Computed values

r2SCAN+rVV10 gives a Si atom (in SiH3; bonded to 3 H, and to N of the surface) of the adsorbed product of the step SiH3(NSi2H6) → SiH3* + NSi2H6* on bare TiN(100) surface (adsorbed at an areal density of 0.86/nm²) (remark: the program warned about the relaxation's electronic state; the product may have lower forms) a Si-H bond length (min) of 1.49 angstrom, a max. Si-H bond distance of 1.56 angstrom, a d(Si–N_surf) of 1.73 angstrom and a Δz above the uppermost heavy atom of the adsorbate-free surface of 1.8 angstrom. r2SCAN+rVV10 predicts that a Si atom (in C2H8NSi; bonded to 2 H and N, and to O of the surface) of reacted SiH3(NMe2) (split into C2H8NSi (on O) and H (on Si)) on dehydrated amorphous SiO$_2$ with strained, exposed Si sites and 1.4 free OH/nm² (adsorbed at an areal density of 0.69/nm²) (remark: one small patch, and a learned potential made the glass; the surface is metastable, as it has a lower form; other products may be lower) has a Si-H bond length (min) of 1.48 angstrom, a max. Si-H bond distance of 1.50 angstrom, a bond length d(Si-N) of 1.71 angstrom, a d(Si–O_surf) of 1.62 angstrom and a Δz above the uppermost heavy atom of the adsorbate-free surface of -0.2 angstrom.